{"compound": "La2MgRuC", "space_group": "P4/mmm", "method": "r2SCAN", "La-5d N(EF) per eV per La atom": 0.72, "La-4f N(EF) per eV per La atom": 0.067, "Ru-4d N(EF) per eV per Ru atom": 0.41, "C-2p N(EF) per eV per C atom": 0.081}
{"compound": "Sr₂Ni₃PdSn₄", "space_group": "P4̄m2", "method": "r2SCAN", "ΔEf [eV per atom]": -0.48}
{"compound": "C₆H₆Cl₂N₂OPd", "space_group": "P2₁/c", "method": "r2SCAN+rVV10", "Pd 4d orbital occupancy per atom": 8.7, "Pd 4d-band center vs. VBM (occupied states) [eV]": -1.90, "C 2p orbital occupancy per atom": 2.7, "C 2p-band center vs. VBM (occupied states) [eV]": -5.23, "O 2p orbital occupancy per atom": 4.3, "O 2p-band center vs. VBM (occupied states) [eV]": -5.39}
{"compound": "ZnGa5Al4", "space_group": "C2/m", "method": "r2SCAN", "unscreened Drude plasma energy [eV]": 8.46, "lowest principal unscreened plasma frequency [eV]": 7.44, "position of the lowest plasmon resonance [eV]": 14.13, "plasmonic FOM (−Re ε/Im ε) at 633 nm": 1.0, "opaque-surface solar absorptance α_sol [%]": 16, "T_vis of a 10 nm film [%]": 8}
{"compound": "bromargyrite (silver bromide)", "method": "r2SCAN shifted to the HSE06 gap", "static refractive index n(0)": 2.24, "optical permittivity ε_opt": 5.01, "589 nm refractive index": 2.34, "direct absorption onset at α = 1 μm⁻¹ [eV]": 3.77, "computed absorption onset relative to the band gap [eV]": 1.74, "direct absorption onset at α = 10 μm⁻¹ [eV]": 3.88, "experimental value": "refractive index 2.253 (bromargyrite (halite type), at 589 nm), electronic permittivity 4.6"}
{"compound": "CuCr₃O₈", "space_group": "C2/m", "method": "r2SCAN+U", "G [GPa]": 33.1, "Young modulus [GPa]": 85.6, "Poisson's ratio ν": 0.29, "crystal density [g/cm³]": 4.10, "modulus of hydrostatic compression [GPa]": 55.1, "A^U": 5.3}
{"compound": "KAuI₂Br", "space_group": "I4/mmm", "method": "r2SCAN+rVV10", "volume [Å³/atom]": 36.7}
{"compound": "KTlFeCl₅", "space_group": "C2/c", "method": "r2SCAN+U+rVV10", "volume [Å³/atom]": 29.2}
{"compound": "C₆H₁₆Ag₂Br₄N₂", "space_group": "P2₁/c", "method": "r2SCAN+rVV10", "electron effective mass along a direction 13° from [001] [mₑ]": 0.64, "electron mass parallel to the b-axis [mₑ]": 0.74, "me* (13° from a*) [mₑ]": 0.86}
{"compound": "BaIrO₃ (barium iridate)", "space_group": "P6₃/mmc", "method": "r2SCAN", "Drude plasma frequency [eV]": 2.79, "root-mean-square Fermi velocity [×10⁵ m/s]": 3.05, "ρ0λ product [×10⁻¹⁶ Ω m²]": 26.2, "minimum unscreened plasma frequency [eV]": 0.84, "maximum plasma frequency [eV]": 4.69, "ρλ along the most favorable axis [×10⁻¹⁶ Ω m²]": 10.8}
{"compound": "BaCr(PO4)2", "space_group": "P-3", "method": "r2SCAN+U", "ab-plane hole mass [mₑ]": 3.8, "hole effective mass along the c axis [mₑ]": 20}
{"compound": "Y3Ga4Al7", "space_group": "C2/m", "method": "r2SCAN", "hyperbolic bandwidth [eV]": 0.00, "interband ε2 averaged over 800–2500 nm": 60}